DFT results

NaLi$_2$As (Fm$\bar{3}$m, cubic) | DFT-PBEsol | bulk modulus 36 GPa
SrLaPt$_2$Ge$_6$ (Amm2, orthorhombic) | DFT-r2SCAN | bulk modulus 97 GPa
NaInGeO$_4$ (I$\bar{4}$, tetragonal) | SevenNet-l3i5 (machine-learned potential) | bulk modulus 42 GPa
Hf$_3$ZrAu$_4$Al$_4$ (Imm2, orthorhombic) | MACE-MPA-0 (machine-learned potential) | bulk modulus 132 GPa
B$_7$N$_5$P$_2$ (I$\bar{4}$m2, tetragonal) | DFT-PBEsol | bulk modulus 289 GPa
Fe$_3$InSn$_2$ (P6/mmm, hexagonal) | DFT-HSE06 (remark: not the ground state; doubtful) | bulk modulus 73 GPa
Ti3CuB4 (No. 47) | PET-OMAD-S (machine-learned potential) | bulk modulus 196 GPa
Rh2Au3 (I4/mmm) | DFT-PBEsol | bulk modulus 208 GPa
TiSiC2 (P3m1) | DFT-PBEsol | bulk modulus 180 GPa
MgZnNa$_2$F$_6$ (Fm$\bar{3}$m, cubic) | PET-MAD-S 1.6 (machine-learned potential) | bulk modulus 83 GPa
KInO$_2$ (Pna2$_1$, orthorhombic) | MACE-MPA-0+D3(BJ) (machine-learned potential) | bulk modulus 39 GPa
ordered P$_2$Se$_{0.5}$S$_{0.5}$ (P$\bar{1}$, triclinic) | rVV10 | bulk modulus 24 GPa
TaMoGa (I4mm) | DFT-PBEsol | bulk modulus 204 GPa
Ca$_3$AsBrCl$_2$ (P4/mmm, tetragonal) | PET-OMAD-S (machine-learned potential) | bulk modulus 39 GPa
Ga$_2$SnPbSe$_2$ (R3m, rhombohedral) | r²SCAN+rVV10 (remark: doubtful: the cells may differ in a second way, such as a distortion that only some of them made, so their differences needn't come from the stated change) | bulk modulus 36 GPa
RbScCdF$_6$ (P312, trigonal) | DFT-PBEsol | bulk modulus 28 GPa